Simulation summary

We ran HSE06 on Cd<sub>2</sub>Hg<sub>2</sub>ZnSe<sub>5</sub> (Cm) and found that its mean separation ⟨d⟩ between selenium and its 4 closest neighbors is 2.630 Å.
We ran r2SCAN on Zr<sub>2</sub>PtGe<sub>2</sub> (C2/m) and found that its lattice constant a is 10.10 Å, its lattice constant b is 4.083 Å, its c is 9.886 Å, its ρ<sub>calc</sub> is 9.571 g/cm3, its mean nearest-neighbor separation is 2.600 Å and its β (conventional cell) is 117.2 °.
We ran PET-OMat-S (machine-learned potential) on La<sub>2</sub>Y<sub>6</sub>Ge<sub>3</sub>Se<sub>5</sub> (R-3m) and found that its Debye temperature from elastic wave velocities is 290.8 K.
We ran HSE06 on P at the O position (next to 1 Ga and 2 Sc) in ScGaO<sub>3</sub> (C2/c) (1 in 24) and found that its lattice constant a is 9.758 Å, its lattice constant b is 9.219 Å, its c is 5.438 Å, its mean dopant–neighbour distance over the 3 closest atoms is 2.409 Å and its relative change in volume per atom is 2.572 %.